Simulation summary

## β-Si₃N₄ (P6₃/m), Mn_Si, charge -2, 5 unpaired electrons, no free-carrier scattering, 1e20 defects/cm³, averaged over directions
HSE06 (partly with r2SCAN force constants) + T-matrix and Boltzmann transport results
remark: the same calculation in r2SCAN missed its lab check on dopants that give free carriers; the defect's scattering is probably a little low; leaves out scattering by the defect's spin or reorientation; may not be converged in the phonon mesh; this method makes the pure crystal's conductivity far too high
Δ(1/κ) at room temperature: 8.7 m K/kW